Simulation summary

At the vdW-DF-cx level, Ga_In in ordered In0.4Al0.6Sb (Cm, No. 8) (1 out of 6) (remark: doubtful: it includes the strain energy of another functional's geometry) shows an energy of substitution of -0.12 eV.
At the PBEsol level, Cd_Ca in Ca2PdZn4Si3 (P-4m2, No. 115) (1 out of 8) shows an energy of substitution of 2.37 eV.
At the LDA level, Ni_Ge in hexagonal GeO2 (1 out of 9) (remark: doubtful: it includes the strain energy of another functional's geometry) shows an energy of substitution of 5.59 eV.
According to WC, Y_La (11-fold site) in La5Ni5Cu2 (C2/m, No. 12) (1 out of 15) (remark: doubtful: it includes the strain energy of another functional's geometry) has an energy of substitution of -0.38 eV.
According to MACE-MPA-0 (machine-learned potential), Pd_Ni (site 3 of 3) in LaY2Ni9 (C2/m, No. 12) (1 out of 27) has an energy of substitution of -0.44 eV.
At the PBEsol level, As substituting for Sn in Cu2Sn (P4/nmm) (1 in 8) (remark: doubtful) shows an energy of substitution of 0.30 eV.
According to rVV10, Sn_Te (next to 1 Ti and 2 Zr) in ordered Zr0.5Ti0.5Te2 (P2/m, No. 10) (1 out of 16) has an energy of substitution of 1.72 eV.
At the r²SCAN level, Mg_Al in B20 PtAl (1 out of 16) shows an energy of substitution of 0.78 eV.
At the SevenNet-l3i5 (machine-learned potential) level, Re_Sb (site 1 of 2) in trigonal GeSb4Te7 (1 out of 12) (remark: doubtful: it includes the strain energy of another functional's geometry) shows an energy of substitution of 1.31 eV.
According to PET-MAD-S 1.6 (machine-learned potential), As_P (site 3 of 5) in Mo8P5 (Pm, No. 6) (1 out of 10) has an energy of substitution of 1.18 eV.
At the HSE06 level, Br_F (site 3 of 6) in a sheet of Nb2AgF12 (1 out of 24) (remark: doubtful: it includes the strain energy of another functional's geometry) shows an energy of substitution of 0.81 eV.
According to PBEsol, Tl_In in AgCuInGaSe4 (I-4, No. 82) (1 out of 4) has an energy of substitution of 0.85 eV.
At the LDA level, Ra_Fr in FrScSe2 (P6_3/mmc, No. 194) (1 out of 8) (remark: doubtful: it includes the strain energy of another functional's geometry) shows an energy of substitution of -0.48 eV.
According to r2SCAN+D4, Br_Te in tetradymite (Bi2Te2S) (1 out of 14) has an energy of substitution of -0.23 eV.
At the PBEsol level, Au_Rh (4-fold site) in La2Rh3PtP4 (C222, No. 21) (1 out of 9) shows an energy of substitution of 0.76 eV.
At the r2SCAN+D3(BJ)-ATM level, P_S in Mg2CuGaS4 (I-42m, No. 121) (1 out of 16) (remark: doubtful: it includes the strain energy of another functional's geometry) shows an energy of substitution of 2.62 eV.